Computed values

| Formula | Space group | System | Theory | Remark | Result |
|---|---|---|---|---|---|
| ScMnCo2C | P4/mmm | - | SCAN+rVV10 | - | electronic density of states near the Fermi level (within about 0.4 eV) 0.552 states/eV per atom; DOS spin polarization near E_F -19.90 %; largest local magnetic moment (spin contribution) 1.860 Bohr magnetons |
| LaSr₂NaS₄ | No. 10 | neutral vacancy on the sulfur sublattice (V_{S}) (next to 1 La, 2 Na and 3 Sr), 32-atom supercell | HISS | doubtful: the moment doesn't fit the electron count, so bands are partly filled on this k-mesh | calculated maximum bandgap in the neighbourhood of the Fermi energy 2.203 eV; calculated HOMO-LUMO gap 0.000 eV; total magnetization of the cell 1 Bohr magnetons; largest local magnetic moment (spin contribution) 0.041 Bohr magnetons |